Computed values

Crystal	Case	Method	Remark	Result
clean Si(001)-2×1 at an in-plane strain of −1.5%	reaction AsH3(g) → AsH2* + H* (dissociative adsorption) at the two atoms of one dimer (bare Si and bare Si), 2.29 nm² simulation cell	transition-state theory on RPBE//r2SCAN+rVV10	r2SCAN+rVV10 missed its lab check on barriers	log10(rate/s⁻¹) per free site from the gas at 1 Torr, 400 °C 1.0; log10(rate/s⁻¹) per free site from the gas at 1 Torr, 600 °C 1.4; log10(rate/s⁻¹) per free site from the gas at 1 Torr, 800 °C 1.7; log10(rate/s⁻¹) per free site from the gas at 1 Torr, 1000 °C 1.9; log10(k/s⁻¹) from the adsorbed state at 400 °C 9.0; log10(k/s⁻¹) from the adsorbed state at 600 °C 9.9
amorphous SiO₂ surface bearing 1.4 free OH groups per square nanometer	etch step (*O)SiF3 + HF(g) → *OH + SiF4(g) (HF breaking the last Si-O back bond, with a neighbouring group of the surface as the proton's relay; once the site has reacted with 2 HF), Si site, reactant r(Si-F) = 1.56, 1.57, 1.58 Å and r(Si-O) = 1.59 Å, rupture of the 1.59 Å bond, A_cell = 1.45 nm²	transition-state theory on rev-vdW-DF2//r2SCAN+rVV10	r2SCAN+rVV10 missed its lab check on barriers; a lower path may exist; one patch of a glass that a learned potential made; one site of one small amorphous model; the surface is metastable, as it has a lower form	log10(r/s⁻¹) for barrier crossing per vacant site from the gas at 1 Torr and 25 °C -20.9; log10(r/s⁻¹) for barrier crossing per vacant site from the gas at 1 Torr and 250 °C -11.0; log10(r/s⁻¹) for barrier crossing per vacant site from the gas at 1 Torr and 600 °C -5.7; log10(k/s⁻¹) for barrier crossing from the adsorbed state at 25 °C -17.5; log10(k/s⁻¹) for barrier crossing from the adsorbed state at 250 °C -4.9; log10(k/s⁻¹) for barrier crossing from the adsorbed state at 600 °C 1.9